DFT results

InScBa2S5 in Cmc2_1, No. 36 / r2SCAN+rVV10 and r2SCAN / mean longitudinal optical phonon energy 33 meV
ordered Sb2Se2.625S0.375 in P-1, No. 2 / r2SCAN+rVV10 and r2SCAN / mean longitudinal optical phonon energy 18 meV
CsP4N7 in Pnma, No. 62 / r2SCAN / mean longitudinal optical phonon energy 99 meV
AgBiIn4S8 in R3m / r2SCAN / mean longitudinal optical phonon energy 33 meV
HfZr3Se8 in R-3m / r2SCAN+rVV10 and r2SCAN / mean longitudinal optical phonon energy 26 meV
Al2BaTe2Se2 in Cccm, No. 66 / r2SCAN+rVV10 and r2SCAN / mean longitudinal optical phonon energy 21 meV
InAlN2 in Pmc21 / r2SCAN / mean longitudinal optical phonon energy 85 meV
M'-TaErO4 / r2SCAN / mean longitudinal optical phonon energy 70 meV
defect chalcopyrite In2CdTe4 / r2SCAN+rVV10 and r2SCAN / mean longitudinal optical phonon energy 19 meV
MgLaB3O7 in Cmme, No. 67 / r2SCAN / mean longitudinal optical phonon energy 69 meV
AlAuTe2 in Ibam, No. 72 / r2SCAN+rVV10 and r2SCAN / mean longitudinal optical phonon energy 37 meV
BaAsSe2 in C2, No. 5 / r2SCAN+rVV10 and r2SCAN / mean longitudinal optical phonon energy 14 meV
MgCu2SiSeS3 in Cm, No. 8 / r2SCAN / mean longitudinal optical phonon energy 44 meV
K2Ga3 in I4/mmm / r2SCAN / mean longitudinal optical phonon energy 13 meV
TbKS2 in R-3m, No. 166 / r2SCAN+rVV10 and r2SCAN / mean longitudinal optical phonon energy 36 meV
AgYOSe in P4/nmm, No. 129 / r2SCAN / mean longitudinal optical phonon energy 29 meV
Cu2SiSe2S in Cmc2_1, No. 36 / r2SCAN / mean longitudinal optical phonon energy 40 meV
NH4CdCl3-type SnRbI3 / r2SCAN+rVV10 and r2SCAN / mean longitudinal optical phonon energy 14 meV
CdSeO3 in Pnma, No. 62 / r2SCAN / mean longitudinal optical phonon energy 44 meV
Hf3Ba2S8 in C2/m, No. 12 / r2SCAN+rVV10 and r2SCAN / mean longitudinal optical phonon energy 34 meV
Cu2CaS2 in P-3m1, No. 164 / r2SCAN / mean longitudinal optical phonon energy 37 meV
Ag2Cr2O7 in P-1 / r2SCAN / mean longitudinal optical phonon energy 25 meV
HoNaSe2 in R-3m, No. 166 / r2SCAN+rVV10 and r2SCAN / mean longitudinal optical phonon energy 27 meV
InNbO4 in P2/c / r2SCAN / mean longitudinal optical phonon energy 76 meV
SnZrSe4 in Imm2, No. 44 / r2SCAN+rVV10 and r2SCAN / mean longitudinal optical phonon energy 18 meV
BaSrBiSbO6 in P-1 / r2SCAN / mean longitudinal optical phonon energy 57 meV
GaAlSb2 in P-4m2 / r2SCAN+rVV10 and r2SCAN / mean longitudinal optical phonon energy 33 meV
Al4CdP4Se in R3m, No. 160 / r2SCAN / mean longitudinal optical phonon energy 45 meV
TiCa4N4 in P-1, No. 2 / r2SCAN / mean longitudinal optical phonon energy 64 meV
La2O2(O2) in C2/m / r2SCAN / mean longitudinal optical phonon energy 60 meV
wurtzite GaAs in P63mc / r2SCAN / mean longitudinal optical phonon energy 36 meV
AlSbSe3 in Cmc2_1, No. 36 / r2SCAN+rVV10 and r2SCAN / mean longitudinal optical phonon energy 21 meV